[GGA-PBEsol] intermetallic Be2Hf (P6/mmm, no. 191), (11-20) surface, 3.8 Å thick film: work function Φ = 4.31 eV
[r²SCAN] MgRh4Ge6 (magnesium rhodium germanide) (I-42m, no. 121), neutral vacancy on the Ge sublattice (site 2 of 2), supercell of 33 atoms: average outward displacement of the defect's nearest neighbors = 0.099 Å, maximum host-atom displacement = 0.378 Å
[r²SCAN+D3(BJ)-ATM] chalcopyrite P2SnZn, Re at the Zn position, 1 of 8 replaced: energy of substitution = 2.12 eV
[GGA-PBEsol] intermetallic BaMg2Au (Cmcm, no. 63), (001) surface, 12.6 Å thick film: surface formation energy = 0.74 J/m²
[r²SCAN] intermetallic Pt4NiAl5 (Cmmm, no. 65): DOS near E_F (about ±0.4 eV) = 0.356 states/eV per atom
[PET-OMat-S (machine-learned potential)] NSb2Sr4 (I4/mmm, no. 139) (remark: without LO-TO splitting): maximum zone-center phonon frequency (no LO-TO splitting) = 319 cm^-1
[TASK] BeAg2SnS4 (beryllium silver tin sulfide) (I-42m, no. 121), Si at the Sn position, 1 of 4 replaced: calculated largest spacing between adjacent energy levels near the Fermi level = 1.469 eV, calculated E_gap (HOMO-LUMO) = 1.469 eV
[r²SCAN] B2Ga2InSb5 (R3m, no. 160), (11-20) surface, 8.2 Å thick film: valence band maximum below the vacuum level = 4.73 eV